Task: estimate the PBEsol result for CuIn (C2/m).
Answer: calculated electronic band gap 0.00 eV